Calculated properties

Ga4Ir2RuSr (space group R-3m), Na atom occupying a Sr lattice site, 1 out of 4 | GGA-PBEsol | substitution energy 1.61 eV
paramontroseite vanadium dioxide, Na atom occupying a vanadium lattice site, 1 out of 8 | GGA-PBEsol | substitution energy 2.13 eV
Al2Pd4YCa (space group P-6m2) | SevenNet-0 (machine-learned potential) | elastic tensor component C44 28.43 GPa | Poisson's ratio (Voigt–Reuss–Hill average) 0.349 | longitudinal wave velocity of the polycrystalline aggregate 4.318 km/s | shear sound speed (polycrystalline) 2.082 km/s | Debye temperature ΘD from the average sound velocity 259.8 K
Ga6AlN7 (space group I-4m2) | SevenNet-l3i5+D3(BJ) (machine-learned potential) | elastic tensor component C44 139.2 GPa | Poisson's ratio (Voigt–Reuss–Hill average) 0.282 | empirically estimated Vickers hardness 13.94 GPa